compound, symmetry, case, method, result
Bi2O2ICl, P4mm, -, DD-r²SCANH with spin-orbit coupling, excess of the least direct gap over the band gap by DD-r2SCANH 0.28 eV
ordered Ga0.2Al0.8P, Cmc2_1, -, DD-r²SCANH with spin-orbit coupling, excess of the least direct gap over the band gap by DD-r2SCANH 0.06 eV
Sr3Sc2Ge3O12, Ia-3d, temperature: 300, "Boltzmann equation in PET-MAD, on a structure that the potential relaxed and DFT didn't", "mean lattice thermal conductivity at 300 K by the Boltzmann equation in a learned potential 6.47 W/(m K); lattice thermal conductivity in its best direction at 300 K by the Boltzmann equation in a learned potential 6.47 W/(m K); lattice thermal conductivity in its worst direction at 300 K by the Boltzmann equation in a learned potential 6.47 W/(m K); ratio of the best direction's lattice thermal conductivity to the worst's at 300 K by the Boltzmann equation in a learned potential 1.00; mean lattice thermal conductivity with one isotope of each element at 300 K by the Boltzmann equation in a learned potential 6.50 W/(m K); mean width of the phonons, as a share of their frequency, at 300 K by the Boltzmann equation in a learned potential 1.29 %"
Ba3ScTe5, P6_3/mcm, -, r²SCAN+rVV10, density 5.90 g/cm³; energy above competing phases -2 meV/atom; cohesive energy 4.43 eV/atom; states at Fermi level 0.15 per eV per atom
TlV3O8, P2_1/m, -, r2SCAN meta-GGA, shear modulus 12 GPa; Young's modulus 31 GPa
Bi8TiF6, P1, -, r2SCAN meta-GGA, shear modulus 5 GPa; Young's modulus 13 GPa
boron monophosphide (BP), P6_3/mmc, -, r²SCAN+rVV10, net magnetic moment 0.00 μB/atom
MgZr3, Pm-3m, -, linear response in r²SCAN, electron-phonon coupling λ in r2SCAN 0.56